Calculated properties

wurtzite AlN(0001) thin-film capacitor with its top and bottom Ta(110) electrodes shorted together, single-domain film of 8 cation layers, sharp interfaces, bcc Ta electrodes strained to the film lattice; r2SCAN+rVV10 (remark: not checked against measurements); second in-plane principal strain ε_2 of the electrode lattice-matched to the film (tension positive): -3.7 %; higher principal misfit strain in the electrode fitted to the film (+ tensile, − compressive): 0.2 %
amorphous Si3N4 with 4.3 NH2 and 4.3 NH per nm², butanoic acid adsorbed, 1.16 nm² cell; optB88-vdW//r2SCAN+rVV10 (remark: not checked against measurements; one patch of a glass that a learned potential made; the slab has a lower form); adsorption energy for molecular (undissociated) adsorption, negative if favorable: -1.18 eV
cyclo[C(CH2CH3)CH2CH2CH2CH2CH] adsorbed on Ru(10-11); rev-vdW-DF2 (remark: this method missed its lab check on binding energies); harmonic Gibbs free energy of adsorption at 10 Pa and 200 °C: -0.34 eV; harmonic Gibbs free energy of adsorption at 10 Pa and 300 °C: -0.05 eV; harmonic Gibbs free energy of adsorption at 10 Pa and 400 °C: 0.23 eV
SiCl2I2* -> SiClI2* + Cl* on PtSi(011) with Si termination, in the b < a < c setting; RPBE//rev-vdW-DF2 (remark: a pose with a barely broken bond is lower; further bonds break past the saddle; the reactant is unbound in this method, so this means little); activation barrier relative to the adsorbed reactant: 0.55 eV
m-HfO2, tellurium incorporated on the oxygen sublattice, on O bonded to 4 Hf at 2.20 Å on average, magnetization 1 μB per cell at charge +3 and 0 μB per cell at charge +2, not the lowest-energy form at charge +2; DD-r2SCAN (remark: it has rearranged away from the named sites; one charge is never the lowest (negative U); such values missed their lab check); emission FWHM at 0 K for electron capture in charge state +3: 0.56 eV
fluorinated bixbyite Y2O3(111) surface with 3.1 bridging F/nm², etch step HCl(g) → Cl (on 3 Y) + H (on 1 O) (HCl splitting its H-Cl bond, starting over Y and O), 1.94 nm² surface cell; r2SCAN+rVV10; E_HOMO − E_vac of the slab before reaction: -6.08 eV; lowest unoccupied level of the slab relative to the vacuum level before reaction: -1.84 eV; Δμ_z per cell (surface with adsorbed products − initial surface, z pointing out of the surface): -0.21 e Å
MoO2F2 + SiCl2 → MoO2(SiCl2F)F (insertion, gas phase); PBE0-D3(BJ)//ωB97X-D3(BJ) (remark: the same calculation in ωB97M-V missed its lab check on transition metals' reaction enthalpies; a species has a lower, rearranged form); H(products) − H(reactants) at 298 K: -167.1 kJ/mol
wurtzite GaN, palladium incorporated on the gallium sublattice, net magnetization 3 μB (q = 0), 2 μB (q = -1); HISS (remark: such barriers missed their lab check, and real ones can be far lower); non-radiative electron-capture barrier by Marcus theory, starting from charge state 0: 0.86 eV; classical hole capture barrier at charge -1 from the configuration coordinate diagram: 1.78 eV; E_b (Marcus), hole capture, q = -1: 1.36 eV
NiSi2 (space group Fm-3m), freestanding 2.18 nm thick membrane with (111) surface orientation, made, 21 atomic layers, Si termination top and bottom, bulk-truncated d_12(Si–Ni) = 0.78 Å; DFT (r2SCAN) (remark: not checked against measurements); energy per atom relative to the bulk crystal at 0 K: 0.086 eV per atom; excess energy per unit nominal surface area at 0 K: 1.15 J/m²
Mo3Si (space group Pm-3n), antisite mixing between the sublattices, S_LRO = 0.75, versus 1 for the ordered crystal and 0 for random site occupancy; DFT-PBEsol; root mean square deviation (RMSD) of atomic positions from the lattice sites: 0.06 Å; largest principal strain against the perfect crystal at equal volume (in any cell, uncertain by up to 2 points): 0.2 %
the gas-phase ion-pair formation e⁻ + HfF4(CO) → HfF4⁻ + CO⁺ + e⁻; ωB97M-V//ωB97X-D3(BJ) (remark: not checked against measurements); reaction threshold energy from thermochemistry at 0 K: 14.13 eV
gas-phase EI fragmentation TaCl5 + e⁻ → [TaCl4]⁺ + Cl + 2e⁻; PBE0-D3(BJ)//ωB97X-D3(BJ) (remark: not checked against measurements); reaction threshold energy from thermochemistry at 0 K: 10.77 eV